Calculated properties

a-InGaZnO (In:Ga:Zn = 2:1:2), O atom (bonded to 3 In and 1 Zn; 3.11 Å from the defect) at an O vacancy (charge 0; the missing O was bonded to 3 In; nearest metals In at 1.8 Å, In at 1.9 Å, In at 2.5 Å, In at 3.2 Å and Zn at 3.5 Å); HSE06 on r2SCAN geometries (remark: such values missed their lab check; a learned potential made the glass); quadrupole coupling C_Q of ¹⁷O 1.87 MHz
Ag in place of one Rh atom in the top plane of the Rh(110) surface; rev-vdW-DF2 (remark: this method missed its lab check on pure metals); substitution energy (Ag taken from solid Ag, Rh returned to solid Rh) -0.30 eV; segregation energy (from the like site 5.2 Å deep, negative if this site is favored) -1.39 eV